Task: estimate the WC result for a neutral Oᵢ center in ordered Zr₀.₅Ti₀.₅N [R-3m] (simulation box of 28 atoms).
Answer: density of states within about 0.4 eV of the Fermi level 0.335 states/eV per atom

Q: What does PBE give for a (0001) film of RhPd2 (about 14 Å thick ({111} on the underlying cubic axes), with Ni for the outermost Pd)?
A: The density of states within about 0.2 eV of the Fermi level is 1.898 states/eV per atom, the spin polarisation near the Fermi level is -32.92 % and the largest spin moment on one atom is 0.948 μB.

Q: What does PBE+D3(BJ) give for the GeSi₂N₄(010) surface [P2₁/m] (4.4 Å slab)?
A: The electron affinity is 5.17 eV.

Q: What does r2SCAN give for a thin film exposing the (100) face of zirconia (ca. 7 Å thick, outermost oxygen exchanged for sulfur)?
A: The work function is 4.39 eV.

Task: estimate the r²SCAN+D4 result for a neutral V_Cd center (next to 4 Se) in ordered Mg₀.₅Cd₀.₅Se₀.₇₅Te₀.₂₅ [P3m1] (simulation box of 32 atoms) (remark: doubtful: the moment doesn't fit the electron count, so bands are partly filled on this k-mesh).
Answer: net spin moment of the cell 1.548 μB and largest spin moment on one atom 0.241 μB

Task: estimate the r2SCAN result for the copper germanium selenide(010) surface [Cc] (11.9 Å slab).
Answer: ionization energy 4.90 eV

Q: What does rev-vdW-DF2 give for a neutral V_Cl center (site 2 of 3) in chromium(III) chloride [P3₂12] (simulation box of 24 atoms)?
A: The mean outward shift of the defect site's first shell of neighbours is 0.083 Å and the largest shift of a host atom is 0.172 Å.

Task: estimate the PBEsol result for Mg₃Zn₃Te₅Se [P31m].
Answer: bulk modulus 43 GPa

Q: What does PET-OMAD-S (machine-learned potential) give for Ru2GaP [P21]?
A: The bulk modulus is 182 GPa.

Task: estimate the PBEsol result for a neutral He interstitial in Na2NBr [P-6m2] (32-atom cell).
Answer: largest shift of a host atom 0.047 Å

Q: What does LDA give for the nickel disilicide(111) surface [Fm-3m] (6.3 Å slab) (remark: doubtful: it includes the strain energy of another functional's geometry)?
A: The surface energy is 1.31 J/m2.

Q: What does PET-MAD-S 1.6 (machine-learned potential) give for the ordered Ga₀.₆Al₀.₄P(11-20) surface [R3m] (7.7 Å slab)?
A: The surface energy is 0.92 J/m2.